Ag3 Ca1 Sn3 (R-3) by r2SCAN meta-GGA -> intensity reflection coefficient at 450 nm 65 %, intensity reflection coefficient at 550 nm 63 %, intensity reflection coefficient at 633 nm 66 %, intensity reflection coefficient at 650 nm 66 %
Fe2 Ru1 Ti3 (P4/mmm) by r2SCAN meta-GGA -> intensity reflection coefficient at 450 nm 56 %, intensity reflection coefficient at 550 nm 57 %, intensity reflection coefficient at 633 nm 56 %, intensity reflection coefficient at 650 nm 55 %
Cu6 P5 Sr2 (I4/mmm) by r2SCAN meta-GGA -> intensity reflection coefficient at 450 nm 41 %, intensity reflection coefficient at 550 nm 43 %, intensity reflection coefficient at 633 nm 39 %, intensity reflection coefficient at 650 nm 38 %
Al4 Au3 La1 (P4/mmm) by r2SCAN meta-GGA -> intensity reflection coefficient at 450 nm 45 %, intensity reflection coefficient at 550 nm 45 %, intensity reflection coefficient at 633 nm 54 %, intensity reflection coefficient at 650 nm 58 %
TaNbPt (Fmm2) by r2SCAN meta-GGA -> intensity reflection coefficient at 450 nm 58 %, intensity reflection coefficient at 550 nm 61 %, intensity reflection coefficient at 633 nm 61 %, intensity reflection coefficient at 650 nm 61 %
Ba2AgIn2 (C2/m) by r2SCAN meta-GGA -> intensity reflection coefficient at 450 nm 56 %, intensity reflection coefficient at 550 nm 55 %, intensity reflection coefficient at 633 nm 55 %, intensity reflection coefficient at 650 nm 54 %
AgSnSe (P21/c) by r2SCAN+rVV10 -> intensity reflection coefficient at 450 nm 44 %, intensity reflection coefficient at 550 nm 42 %, intensity reflection coefficient at 633 nm 42 %, intensity reflection coefficient at 650 nm 42 %
Ge1 S2 Y3 (P-3m1) by r2SCAN meta-GGA -> intensity reflection coefficient at 450 nm 29 %, intensity reflection coefficient at 550 nm 34 %, intensity reflection coefficient at 633 nm 37 %, intensity reflection coefficient at 650 nm 36 %
ScZnAl (Immm) by r2SCAN meta-GGA -> intensity reflection coefficient at 450 nm 38 %, intensity reflection coefficient at 550 nm 46 %, intensity reflection coefficient at 633 nm 51 %, intensity reflection coefficient at 650 nm 52 %
ScZrNi2Al4 (Amm2) by r2SCAN meta-GGA -> intensity reflection coefficient at 450 nm 46 %, intensity reflection coefficient at 550 nm 53 %, intensity reflection coefficient at 633 nm 54 %, intensity reflection coefficient at 650 nm 55 %
Bi1 Cu3 (Pm-3m) by r2SCAN meta-GGA -> intensity reflection coefficient at 450 nm 62 %, intensity reflection coefficient at 550 nm 62 %, intensity reflection coefficient at 633 nm 60 %, intensity reflection coefficient at 650 nm 59 %
B2 La2 N2 Ni1 Ru1 (P-4m2) by r2SCAN meta-GGA -> intensity reflection coefficient at 450 nm 39 %, intensity reflection coefficient at 550 nm 46 %, intensity reflection coefficient at 633 nm 45 %, intensity reflection coefficient at 650 nm 44 %
Ga3 Rh2 Y3 (Cmcm) by r2SCAN meta-GGA -> intensity reflection coefficient at 450 nm 46 %, intensity reflection coefficient at 550 nm 51 %, intensity reflection coefficient at 633 nm 54 %, intensity reflection coefficient at 650 nm 54 %
Ge1 Nb1 Sb1 (P4/nmm) by r2SCAN meta-GGA -> intensity reflection coefficient at 450 nm 54 %, intensity reflection coefficient at 550 nm 50 %, intensity reflection coefficient at 633 nm 49 %, intensity reflection coefficient at 650 nm 49 %
Pd8 Sr3 Y1 (R3m) by r2SCAN meta-GGA -> intensity reflection coefficient at 450 nm 49 %, intensity reflection coefficient at 550 nm 55 %, intensity reflection coefficient at 633 nm 60 %, intensity reflection coefficient at 650 nm 60 %
Mo4 V1 W3 (Pmmm) by r2SCAN meta-GGA -> intensity reflection coefficient at 450 nm 56 %, intensity reflection coefficient at 550 nm 56 %, intensity reflection coefficient at 633 nm 59 %, intensity reflection coefficient at 650 nm 59 %
Np3 Se4 (I-43d) by r2SCAN meta-GGA -> intensity reflection coefficient at 450 nm 25 %, intensity reflection coefficient at 550 nm 26 %, intensity reflection coefficient at 633 nm 29 %, intensity reflection coefficient at 650 nm 30 %
YSc3Ag2 (Pmc21) by r2SCAN meta-GGA -> intensity reflection coefficient at 450 nm 49 %, intensity reflection coefficient at 550 nm 48 %, intensity reflection coefficient at 633 nm 52 %, intensity reflection coefficient at 650 nm 53 %
Cr1 Ta3 (Immm) by r2SCAN meta-GGA -> intensity reflection coefficient at 450 nm 56 %, intensity reflection coefficient at 550 nm 53 %, intensity reflection coefficient at 633 nm 54 %, intensity reflection coefficient at 650 nm 55 %
Ti4Ni4Ge7 (I4/mmm) by r2SCAN meta-GGA -> intensity reflection coefficient at 450 nm 47 %, intensity reflection coefficient at 550 nm 47 %, intensity reflection coefficient at 633 nm 49 %, intensity reflection coefficient at 650 nm 50 %
Ga4 In1 Ir5 (P4/mmm) by r2SCAN meta-GGA -> intensity reflection coefficient at 450 nm 41 %, intensity reflection coefficient at 550 nm 47 %, intensity reflection coefficient at 633 nm 49 %, intensity reflection coefficient at 650 nm 50 %
Nb1 Ru3 Ta4 (P4/mmm) by r2SCAN meta-GGA -> intensity reflection coefficient at 450 nm 60 %, intensity reflection coefficient at 550 nm 62 %, intensity reflection coefficient at 633 nm 62 %, intensity reflection coefficient at 650 nm 61 %
Ga1 Hf2 Pd1 (Amm2) by r2SCAN meta-GGA -> intensity reflection coefficient at 450 nm 42 %, intensity reflection coefficient at 550 nm 52 %, intensity reflection coefficient at 633 nm 52 %, intensity reflection coefficient at 650 nm 52 %
In5 Li1 Y6 (Cmmm) by r2SCAN meta-GGA -> intensity reflection coefficient at 450 nm 54 %, intensity reflection coefficient at 550 nm 57 %, intensity reflection coefficient at 633 nm 56 %, intensity reflection coefficient at 650 nm 56 %
Nb4 Rh5 Zn1 (P4/mmm) by r2SCAN meta-GGA -> intensity reflection coefficient at 450 nm 59 %, intensity reflection coefficient at 550 nm 63 %, intensity reflection coefficient at 633 nm 62 %, intensity reflection coefficient at 650 nm 62 %
Al1 Au2 Ga1 La1 (P4/nmm) by r2SCAN meta-GGA -> intensity reflection coefficient at 450 nm 49 %, intensity reflection coefficient at 550 nm 53 %, intensity reflection coefficient at 633 nm 52 %, intensity reflection coefficient at 650 nm 52 %
Mg1 Ni2 Ti2 (P4/mbm) by r2SCAN meta-GGA -> intensity reflection coefficient at 450 nm 53 %, intensity reflection coefficient at 550 nm 57 %, intensity reflection coefficient at 633 nm 55 %, intensity reflection coefficient at 650 nm 54 %
Ca2SnAs2 (P4/mbm) by r2SCAN+rVV10 -> intensity reflection coefficient at 450 nm 46 %, intensity reflection coefficient at 550 nm 39 %, intensity reflection coefficient at 633 nm 40 %, intensity reflection coefficient at 650 nm 40 %
Ga8 Ir1 Sc2 (P4/mmm) by r2SCAN meta-GGA -> intensity reflection coefficient at 450 nm 60 %, intensity reflection coefficient at 550 nm 62 %, intensity reflection coefficient at 633 nm 61 %, intensity reflection coefficient at 650 nm 61 %
Ga4 Sc1 Zn1 (Immm) by r2SCAN meta-GGA -> intensity reflection coefficient at 450 nm 71 %, intensity reflection coefficient at 550 nm 69 %, intensity reflection coefficient at 633 nm 67 %, intensity reflection coefficient at 650 nm 68 %
Cu1 Mg1 P4 Sn2 (I-4) by r2SCAN meta-GGA -> intensity reflection coefficient at 450 nm 32 %, intensity reflection coefficient at 550 nm 34 %, intensity reflection coefficient at 633 nm 28 %, intensity reflection coefficient at 650 nm 26 %
Ga1 In1 Pt1 (Pnma) by r2SCAN meta-GGA -> intensity reflection coefficient at 450 nm 37 %, intensity reflection coefficient at 550 nm 66 %, intensity reflection coefficient at 633 nm 79 %, intensity reflection coefficient at 650 nm 81 %